First-principles data

Calculations on LaPd2Ga in Pnma with r2SCAN yield a net spin moment of 0.00 Bohr magnetons per atom.
Calculations on Tm2SiO5 in C2/c with r2SCAN yield a ρ of 7.25 g/cm³ and a formation energy with respect to competing phases of -25 meV atom⁻¹.
With r2SCAN+rVV10, we obtain for ThN2H2 in Pnma a net spin moment of 0.00 Bohr magnetons per atom.
Calculations on the (11-20) surface of NiInAsO6 in P312 with HSE06, with the vacuum from r2SCAN+rVV10 yield a HSE06 ionisation potential (IP) of 9.26 eV and an E_vac − EC (HSE06) of 6.28 eV.
Calculations on MgCu2-type TbAl2 with r2SCAN yield an E_form of -0.59 eV/atom.
Calculations on Zr2TcCo in Fm-3m with r2SCAN yield a net spin moment of 0.00 Bohr magnetons per atom.
With r2SCAN, we obtain for TiPt3 in P63/mmc an E_form of -0.91 eV/atom.
With PBE with harmonic transition-state theory and trapping, we obtain for H in Pd with 8 ppm vacancies at 135 °C and +1.2 GPa (remark: positive pressure is hydrostatic tension) a log₁₀ Φ (Φ in mol·m⁻¹·s⁻¹·Pa^−0.5) of -7.492.